{"compound": "BeNa₂Si₂O₆", "space_group": "Fdd2, no. 43", "method": "r²SCAN", "energy separation ΔE to the next valence band [eV]": 0.00}
{"compound": "Ga₂Au₂Se₃S", "space_group": "C2, no. 5", "method": "r²SCAN", "energy separation ΔE to the next valence band [eV]": 0.15}